Formula  Space group  System  Functional  Remark  Result
CoNiAs(110)  F-43m  5.7 Å thick film  HSE03  -  theoretical energy gap 0.00 eV
A15 Ti3Pt  -  Ca_Ti center, 1-in-24 replacement  r²SCAN  -  density of states within about 0.4 eV of the Fermi energy 1.207 states/eV per atom
V2MnPd8(100)  C2/m  13.2 Å thick film  PBEsol  doubtful  density of states within about 0.2 eV of the Fermi energy 0.965 states/eV per atom; spin polarization near the Fermi level 13.96 %; largest atomic spin magnetic moment 3.895 μ_B
Pd5Cu4  I4/mmm  -  MEAM (force field)  -  minimum optical phonon frequency ω_min at the Γ point (imaginary modes negative) 61.32 1/cm